Simulation summary

Compound  Space group  System  Functional  Remark  Result  measured
ZnCdSi2As4  #82  +1% biaxial strain in the (100) plane  hybrid DFT (HSE06)  -  minimum optical phonon frequency ω_min at the Γ point (imaginary modes negative) 64.70 cm-1  -
Ni3CoMn2Sc2  #69  -  DFT (PBEsol)  doubtful: it relaxed to a cell whose proportions differ from the given one's by over 8%  minimum optical phonon frequency ω_min at the Γ point (imaginary modes negative) 50.21 cm-1  -
Zn2HgCdSe4  #8  -1% uniaxial strain along [100]  PET-MAD-S 1.6+D3(BJ) (machine-learned potential)  -  minimum optical phonon frequency ω_min at the Γ point (imaginary modes negative) 25.00 cm-1  -
ZnCoRhV  #119  at 20 GPa  PET-MAD-S 1.6 (machine-learned potential)  -  minimum optical phonon frequency ω_min at the Γ point (imaginary modes negative) 192.8 cm-1  -
HfCl4 (hafnium tetrachloride)  #121  on the lattice of TiCl4  rVV10  -  minimum optical phonon frequency ω_min at the Γ point (imaginary modes negative) 81.94 cm-1  -
Mg4RbSb3  #123  -  vdW-DF2  -  minimum optical phonon frequency ω_min at the Γ point (imaginary modes negative) 37.22 cm-1  -
CuZr2Y  #99  -  MACE-MPA-0 (machine-learned potential)  -  minimum optical phonon frequency ω_min at the Γ point (imaginary modes negative) 83.57 cm-1  -
Zn2NaCsP2  #164  -  DFT (PBEsol)  -  minimum optical phonon frequency ω_min at the Γ point (imaginary modes negative) 53.58 cm-1  -
tetragonal BaO2  I4/mmm  +1.5% shear strain between [001] and [110]  DFT (PBEsol)  -  minimum optical phonon frequency ω_min at the Γ point (imaginary modes negative) 162.9 cm-1; average electronic part of the relative permittivity 3.672; directionally averaged long-wavelength refractive index 1.916  unstrained BaO2 (I4/mmm): refractive index 1.775 (at 589 nm, middle principal value)
Ga2Al3PAs4  #44  at 2 GPa  GFN1-xTB (tight binding)  -  minimum optical phonon frequency ω_min at the Γ point (imaginary modes negative) 50.62 cm-1  -
Ag2Cs3Cl2Br3  #139  -2% uniaxial strain along [110]  DFT (r2SCAN)  -  minimum optical phonon frequency ω_min at the Γ point (imaginary modes negative) 15.16 cm-1; average electronic part of the relative permittivity 2.901; directionally averaged long-wavelength refractive index 1.703  -
chalcopyrite zinc silicon phosphide  -  -1% uniaxial strain along [110]  DFT (r2SCAN)  -  minimum optical phonon frequency ω_min at the Γ point (imaginary modes negative) 109.0 cm-1; average electronic part of the relative permittivity 9.498; directionally averaged long-wavelength refractive index 3.082  unstrained ZnSiP2 (I-42d): electronic permittivity 9.68 (along c, 300 K, infrared reflectivity), refractive index 3.31 (at 600 nm, in the basal plane, 300 K)
GaCu2BS4  #82  +4.5% uniaxial strain along [100]  hybrid DFT (HSE06)  -  minimum optical phonon frequency ω_min at the Γ point (imaginary modes negative) 75.61 cm-1  -
Al2CO  P-4m2  -  PET-OMat-S (machine-learned potential)  -  minimum optical phonon frequency ω_min at the Γ point (imaginary modes negative) 299.9 cm-1; average lattice thermal conductivity at room temperature 45.91 W/m-K; 300 K lattice thermal conductivity (LTC) transverse to the c axis 51.83 W/m-K; lattice thermal conductivity κL along c at room temperature 34.05 W/m-K; mean phonon thermal conductivity κph at room temperature, excluding phonon-isotope scattering 45.99 W/m-K  -
GaNiTa  #216  +2% biaxial strain in the (001) plane, other dimensions held  DFT (r2SCAN)  -  minimum optical phonon frequency ω_min at the Γ point (imaginary modes negative) 184.1 cm-1  -
Mg2Pb2S3Se  #166  -  DFT (PBEsol)  -  minimum optical phonon frequency ω_min at the Γ point (imaginary modes negative) 49.19 cm-1  -